First-principles data

According to r²SCAN, a calcium substitutional on magnesium (CaMg) in rocksalt MgO (remark: this charge state isn't settled) has a minimum Ca–O interatomic distance in charge state +1 of 2.20 Å and a Ca displacement from the ideal lattice site, charge state +1 of 0.01 Å.
At the r2SCAN+rVV10 on rev-vdW-DF2 geometries level, an ordered monolayer of the aminosilane C15H35NOSi (O-H* + R-SiMe2(NMe2) → O-SiMe2R* + HNMe2, R = 11-hydroxyundecyl) on α-cristobalite SiO2(101) with 4.9 single silanols per nm² (2.45 molecules per nm², 2 per cell) (remark: this kind of calculation missed its lab check; such changes were mostly too negative) shows a Φ_coated − Φ_uncoated (step in E_vac at zero band bending) of -0.52 eV.
At the PBEsol + Boltzmann transport level, Ru2Si [Pnma] (remark: the same calculation in r2SCAN missed its lab check; the mean free path is too short for Boltzmann transport to be reliable) shows an electrical resistivity due to phonon scattering at 373 K, current along a of 63.5 uOhm cm, a ρph along the b axis at 373 K of 31.5 uOhm cm, a c-axis phonon-limited resistivity at 373 K of 55.9 uOhm cm and a phonon-limited electrical resistivity at 373 K, averaged over directions of 45.9 uOhm cm.
According to rev-vdW-DF2//r2SCAN+rVV10, the reaction AlMe2(OiPr) → AlMe(OiPr)* + Me* (AlMe2(OiPr) = isopropoxodimethylaluminium) at a full inhibitor layer of acetylacetone (enol) (bound by Hacac → C5H7O2* + ½ H2; 2.7 per nm²) on bare Cu(111) surface (in-plane cell area 1.48 nm²) (remark: not checked against measurements; the inhibitors move aside, over an unknown barrier; the top may be a constrained point on the way into the layer) has a transition-state energy referenced to the reactants at infinite separation of -0.08 eV and an ETS(inhibited) − ETS(uninhibited), each at its best site of 0.66 eV.
According to r2SCAN-D4//ωB97X-D3(BJ), the gas-phase dissociative ionization e⁻ + Rh(acac)(C4H6) → Rh(C4H6) + acac⁺ (rearranged) + 2 e⁻ (acac: acetylacetonato, ligand: butadiene) (remark: not checked against measurements) has a thermodynamic threshold (T = 0 K) of 12.97 eV.
According to transition-state theory on rev-vdW-DF2//r2SCAN+rVV10, the reaction MoO2Cl2 → MoO2Cl2* (between the inhibitors) at a full inhibitor layer of (dimethylamino)trimethylsilane (bound by SiMe3(NMe2) → SiC5H14N* + ½ H2; 1.9 per nm²) on bare Ru(0001) surface (1.57 nm² supercell, gas pressure 10 Pa) (remark: not checked against measurements; a lower path may exist; from a constrained structure, not a true saddle; the inhibitors move aside, over an unknown barrier; the product can fall back, so it assumes a further step that takes 1 s; the top may be a constrained point on the way into the layer; with estimated vibrations) has a log10(net TOF / s⁻¹) at 250 °C, without competing reactions of 1.9, a log10(net TOF / s⁻¹) at 400 °C, without competing reactions of 1.2 and a log10(net TOF / s⁻¹) at 550 °C, without competing reactions of -1.0.
At the ωB97M(2)//PBE0-D3(BJ) level, the gas-phase reaction CH2F2 → CHF2 + H shows a bond dissociation enthalpy at 298 K of 423.9 kJ/mol.
At the PBE0-D3(BJ)//ωB97M-V level, the gas-phase reaction MoO2I2 + H2 → MoO2HI + HI (remark: not checked against measurements) shows a ΔH^‡ at 298 K for one step, referenced to isolated reactants of 136.0 kJ/mol.
At the one-shot HSE06 on r2SCAN+rVV10 orbitals and geometries level, an isolated slab with 8 metal-atom layers built from bulk ferroelectric Pca21 ZrO2 in the (110) orientation (bulk P along [001], HF surface density of 3 per 37 Å² on each of the two faces) (remark: not checked against measurements) shows a surface energy σ (mean of both faces, relative to the crystal and free HF at 0 K) of -0.97 J/m2, a total energy referenced to the bulk monoclinic (P21/c) crystal and isolated HF molecules at T = 0 K of -218.3 meV per cation, a relative energy of the parent bulk polymorph, referenced to bulk monoclinic P21/c of 62.4 meV per cation and a [E(slab + n HF) − E(bare slab) − n E(HF)]/n of -1.933 eV.
According to r²SCAN, STHs (O-O peroxide defect, q = +2) in a-Ga-Zn-O (Ga/Zn = 2/1) (on atoms no more than a few Å from an O site at the VB top that originally had one Ga–O bond of 1.86 Å and Zn–O bonds of 1.88 and 2.00 Å) (remark: a learned potential made the glass; not checked against measurements, and a related check on crystals missed; one site in one model; includes a lasting rearrangement of the glass; the holes would rather be in the valence band) has a (2+/0) CTL below the CBM of 2.07 eV and a (2+/0) CTL above the VBM of -0.41 eV.
According to ωB97M-V//ωB97X-D3(BJ), the gas-phase dissociation MoMe(CO)⁺ → MoMe + CO⁺ (remark: not checked against measurements) has a ΔE_diss(0 K) of 8.34 eV.
At the ωB97M-V/C-PCM//B3LYP-D4 level, NH4⁺-assisted Hf–O cleavage by aqueous HF2⁻ in the Hf(OH)3-OHf(OH)3 model of HfO2 (explicit solvation by 3 extra waters, 1 molar etchant in preassociated form, bond from metal to entering group formed first) (remark: this method missed its lab check; includes the metal's uptake of water; the metal may hold too few waters; forms with a further bridge, which can be much lower, were left out) shows a free energy of the pre-reaction complex with respect to the isolated reactants at 25 °C of -113.2 kJ/mol, a Gibbs free energy of the first transition state (Hf-F bond formation) relative to the separated reactants at 25 °C of -93.8 kJ/mol, a ΔG(INT) relative to isolated reactants (bond unbroken, new metal-bound group other than H₂O, T = 25 °C) of -222.2 kJ/mol, a G_rel(TS2) at 25 °C (Hf–O bond rupture, isolated reactants = 0) of -136.3 kJ/mol and a free energy of the product complex with respect to the isolated reactants at 25 °C of -173.0 kJ/mol.
At the HSE06 on r2SCAN geometries level, an O atom (bonded to 3 In and 1 Zn; 2.66 Å from the defect) at an O vacancy holding one H (charge -1; as H on metal; the missing O was bonded to 3 In and 1 Zn; nearest metals In at 1.7 Å, Zn at 2.0 Å, In at 2.5 Å, In at 2.7 Å and In at 2.8 Å) in underdense amorphous InGaZnO4 of density 5.53 g/cm³ (remark: such values missed their lab check; a learned potential made the glass; it may ionize in a larger cell; metals trap two of the electrons, and in HSE06 such forms are almost never as stable as charge +1; the sign means little, as η is near 1) shows a C_Q (e²qQ/h) of ¹⁷O of 2.63 MHz.
According to r²SCAN, Hg2Sr [Imma] (r2SCAN-relaxed structure, a < b < c) has a mean Fermi velocity vF of 6.60 ×10⁵ m/s.
At the vdW-DF2 level, adsorbed NH2 on clean RuAl(110) (not dissociated, surface concentration 1.00E14 cm-2) shows a shortest N-Ru bond length between adsorbate and surface of 2.17 Å.
According to HSE06 + Boltzmann transport with a constant mean free path, Ni12CaB6 [R-3m] (at the r2SCAN equilibrium geometry) (remark: not checked against measurements) has a transverse ordinary magnetoresistance Δρ/ρ0 (three-axis mean, B × mean free path = 100 T·nm) of 2.5 %, a transverse ordinary magnetoresistance Δρ/ρ0 (three-axis mean, B × mean free path = 1000 T·nm) of 50 %, an orbital Δρ∥/ρ0 averaged over three axes at Bℓ = 100 T·nm of 1.3 % and an orbital Δρ∥/ρ0 averaged over three axes at Bℓ = 1000 T·nm of 24 %.